DFT results

[DFT-PBEsol] Hf2RhAu3 intermetallic (space group #99), (110)-oriented surface, 9.8 Å thick film: density of states N(E) averaged over approximately EF ± 0.2 eV = 0.463 states/eV per atom
[r2SCAN+rVV10] ordered Zr0.75Ti0.25Te2 (space group #12): density of states N(E) averaged over approximately EF ± 0.4 eV = 0.313 states/eV per atom
[MACE-MPA-0 (machine-learned potential)] Pd6InBi2 (space group P-62m): minimum optical phonon frequency ω_min at the Γ point (imaginary modes negative) = 36.30 cm^-1
[DFT-PBEsol] BaPtAuBi2 intermetallic (space group #11): minimum optical phonon frequency ω_min at the Γ point (imaginary modes negative) = 27.54 cm^-1
[SevenNet-l3i5 (machine-learned potential)] ordered PdIn0.75Al0.25 (space group #146), Cd dopant on an In site (CdIn), 1 of 12 replaced: substitution energy = 0.24 eV
[HISS] copper manganese bismuth selenide (CuMnBiSe3) (space group #11), (010)-oriented surface, 5.9 Å thick film (remark: not the ground state): E_vac − E_VBM = 5.09 eV
[rev-vdW-DF2] MoTaS2Se2 (space group #10), sheet, thickness 1 layer: ΔHf = -0.84 eV atom⁻¹
[DFT-r2SCAN] scandium zirconium cobalt silicide (ScZrCoSi2) (space group #12), neutral Zr vacancy (VZr), calculated in a cell of 30 atoms: density of states N(E) averaged over approximately EF ± 0.4 eV = 0.567 states/eV per atom
[BEEF-vdW] Ti4Co3 (space group R-3), Nb substituting for Ti (next to 7 Co and 7 Ti), 1 in 16 (remark: doubtful: it includes the strain energy of another functional's geometry): substitution energy = 0.56 eV
[MACE-MPA-0 (machine-learned potential)] zirconium cobalt germanide (ZrCoGe) (space group #129), (100)-oriented surface, 7.6 Å thick film: surface energy σ = 2.06 J/m^2
[r2SCAN+rVV10] NaCrSe2 (space group R3m), (11-20) surface, 3.7 Å film: WF = 4.34 eV
[DFT-HSE06] AuCu5 intermetallic (space group #65), neutral Cu vacancy (VCu) (site 2 of 3), calculated in a cell of 36 atoms: density of states N(E) averaged over approximately EF ± 0.4 eV = 0.223 states/eV per atom
[DFT-r2SCAN] thallium rhenium chloride (Tl2ReCl6) (space group #225), Br dopant on a Cl site (BrCl), 1 of 24 replaced (remark: not the ground state): net spin magnetic moment per cell = 12 μ_B, largest atomic spin magnetic moment = 2.037 μ_B
[PET-MAD-S 1.6 (machine-learned potential)] ordered AgSn1.5Si0.5As3 (space group #1): Voigt–Reuss–Hill shear modulus = 21.26 GPa, Young's modulus E in the Hill approximation = 56.50 GPa, maximum phonon frequency at Γ (simulation cell) = 370.4 cm^-1, mixing energy relative to AgSn2As3 and AgSi2As3 in the Cc structure = 7.310 meV/atom, ν_VRH = 0.329, longitudinal sound velocity vl (polycrystalline) = 3.894 km/s
[DFT-PBEsol] strontium lead titanium oxide (SrPb3Ti4O12) (space group #38), In dopant on a Pb site (InPb) (site 1 of 3), 1 of 6 replaced (remark: doubtful: it relaxed to a cell whose proportions differ from the given one's by over 8%): substitution energy = 1.11 eV
[DFT-HSE06] Y4N2STeSe (space group #8): absorption edge at α = 10 μm⁻¹ = 3.315 eV, spectral reflectance at 589 nm = 22.69 %, n(589 nm) = 2.819, optical extinction coefficient at a wavelength of 589 nm = 0.026, n(193 nm) = 2.272, optical extinction coefficient at a wavelength of 193 nm = 1.748